First-principles data

At the GGA-PBE level, rhombohedral BeO₃Sn (No. 167) shows a shear modulus G of 97.3 GPa and a Young's modulus of 247 GPa.
Experiment gives TiO2 (P42/mnm) a Young's modulus of 273 GPa (density 4200 kg/m3, read from graph). Experiment gives TiO2 (phase not stated) a shear modulus of 110 GPa (typical, dense ceramic). At the r2SCAN+rVV10 level, ramsdellite-type titanium dioxide shows a shear modulus G of 62 GPa and a Young's modulus of 152 GPa.
At the r2SCAN+rVV10 level, hexagonal AuRbTe (No. 194) shows a shear modulus G of 18 GPa and a Young's modulus of 45 GPa.
At the r2SCAN+rVV10 level, tetragonal KLaNaNbO₅ (No. 129) shows a shear modulus G of 39 GPa and a Young's modulus of 100 GPa.
According to r2SCAN+rVV10, UAsTe (P4/nmm) has a shear modulus G of 43 GPa and a Young's modulus of 107 GPa.
At the r²SCAN level, YTh2Ni3Al3 (Amm2) (no spin) shows a shear modulus G of 49 GPa and a Young's modulus of 127 GPa.
According to GGA-PBE, GdBi2O4Cl (P4/mmm) has a shear modulus G of 29 GPa and a Young's modulus of 76 GPa.
At the r2SCAN+rVV10 level, Tl2HgSiTe4 (P4/nbm) shows a shear modulus G of 13 GPa and a Young's modulus of 33 GPa.